First-principles data

When HfBe [Cmcm] is calculated with r2SCAN, the magnitude of C$_Q$(Be) is 0.450 MHz and the highest Be NQR frequency is 0.225 MHz. We ran r2SCAN on Y2Cu7In3 [P2/m] and found that its reflection dip wavelength λ$_{dip}$ is 530 nm and its minimum reflectance of the dip is 43 %. When TaNb$_{14}$Zn intermetallic [P4/mmm] is calculated with r2SCAN, the N(E$_F$) with SOC is 1.11 per eV per atom and the SOC-corrected cohesive energy is 6.12 eV/atom. When KYCdCl$_6$ (potassium yttrium cadmium chloride) [P$\bar{3}$1c] is calculated with r²SCAN+rVV10, the elastic tensor component C$_{11}$ is 40.1 GPa, the elastic tensor component C$_{12}$ is 22.2 GPa, the elastic tensor component C$_{13}$ is 14.0 GPa, the elastic tensor component C$_{33}$ is 17.2 GPa, the elastic tensor component C$_{44}$ is 8.9 GPa and the elastic tensor component C$_{15}$ is 4.5 GPa.